{"compound": "cubic La2O3", "space_group": "Ia-3", "system": "Si on O's site", "method": "DD-RSH-CAM", "remark": "this charge state isn't settled", "distance between Si and its nearest neighbor O in the 0 charge state [Å]": 1.79, "Si off-site displacement, q = 0 [Å]": 1.76, "distance between Si and its nearest neighbor La in the -2 charge state [Å]": 2.72, "Si off-site displacement, q = -2 [Å]": 1.03}